| Compound | Case | Theory | Remark | Reaction energy of the ligand's uptake [eV] |
|---|---|---|---|---|
| HfF4(-111) | reaction Hf* + F* + Hhfac(g) → Hf(hfac)* + HF(g) at a top Hf atom (originally bonded to 6 F), 1.78 nm² cell | rev-vdW-DF2//r²SCAN+rVV10 | not checked against measurements | -0.32 |
| amorphous SiO2 with a free OH coverage of 1.4 per nm² | reaction Si(SCH3)* + CH3SH(g) → Si(SCH3)2* + H* (on O) at a top Si atom (originally bonded to 4 O), 1.45 nm² slab cell | rev-vdW-DF2//r²SCAN+rVV10 | not checked against measurements; a state may be metastable; another Si also takes a fifth neighbour, which the equation doesn't show; one patch of a glass that a learned potential made; the site is in a strained three-membered ring; the surface is metastable, as it has a lower form | -0.29 |